Calculated properties

crystal	space group	system	method	remark	result
In3Ga3P2Sb4	Cm	neutral P vacancy (site 1 of 2), 36-atom cell	vdW-DF2	-	mean density of states in a window of roughly ±0.4 eV centred on EF 0.251 states/eV per atom
MgSiO3 post-perovskite	Cmcm, orthorhombic	Cr_{Mg}, sublattice concentration 1/12	PBEsol+DMFT	-	largest screened d-shell local moment in the paramagnetic phase 3.878 μB; maximum short-time (τ = 0) d-shell moment 3.922 μB
HfTaSe2Te2	C2/m, monoclinic	-	SevenNet-0 (machine-learned potential)	doubtful: it includes the strain energy of another functional's geometry	E_f -0.8 eV/atom
NiCu3Al3(11-20) surface	R3m, rhombohedral	6.7 Å thick film	LDA	-	work function Φ 4.6 eV
Mg2Ag3In(11-20) surface	P-3m1, trigonal	4.7 Å thick film	HSE06	doubtful	mean density of states in a window of roughly ±0.2 eV centred on EF 0.283 states/eV per atom
Nb2V5Mo5	C2/m, monoclinic	v_{V}^0 (next to 6 Mo, 4 Nb and 4 V), simulation box of 36 atoms	HSE12s	-	mean density of states in a window of roughly ±0.4 eV centred on EF 0.774 states/eV per atom
CsAgBiCl6(100) surface	C2, monoclinic	10.7 Å thick film	HSE06	doubtful: it includes the strain energy of another functional's geometry	surface energy per unit area 0.0 J/m^2
Mg2Sc2Zr	-	(001)-oriented slab, thickness ≈ 11 Å, indices referred to the ordered cell	MVS	-	work function Φ 3.0 eV
Pb4S3Te	Cmmm, orthorhombic	As_{S} (site 2 of 2), sublattice concentration 1/12	AM05	-	calculated electronic gap between occupied and empty levels 0.000 eV
Sr3TaAl2O9	P-3m1	Ba substituting for Sr (site 2 of 2), 1 in 9	r²SCAN	-	mean density of states in a window of roughly ±0.4 eV centred on EF 0.358 states/eV per atom
Sb3AsS6	P21/m	sheet, 2 layers	v2-sregTM	-	E_vac − E_VBM 5.4 eV
Ga5Al3N7P	P3m1, trigonal	In_{Ga} (site 3 of 5), sublattice concentration 1/15	r²SCAN	-	lattice constant a 3.249 Å; c-axis lattice parameter 21.35 Å; average distance from the impurity site to the 4 nearest atoms 2.136 Å; ΔV_atom/V_atom 1.364 %
Y3ScGa2Se6	Cm, monoclinic	-	PBEsol	-	mean density of states in a window of roughly ±0.4 eV centred on EF 0.477 states/eV per atom; isotropic shear modulus μ (Hill approximation) 31.05 GPa; E_VRH 78.35 GPa; max. Γ phonon freq. (computed cell) 221.4 cm^-1; ΔE_mix vs. R3m YScSe2 and R3m YGaSe2 17.60 meV/atom; Poisson's ratio (Voigt–Reuss–Hill average) 0.262
Sc3Pt7Si4	P-1, triclinic	Zr_{Sc} (16-fold site), sublattice concentration 1/6	r2SCAN+rVV10+SOC	doubtful: it includes the strain energy of another functional's geometry	energy of substitution 0.4 eV
HfZrTi2S8	C2/m	-	MACE-MPA-0+D3(BJ) (machine-learned potential)	-	lowest zone-center optical phonon frequency (negative if imaginary) 50.32 cm^-1
Cr3N2	-	(0001) film, about 7 Å thick, with O for the outermost N	r²SCAN	-	work function Φ 5.1 eV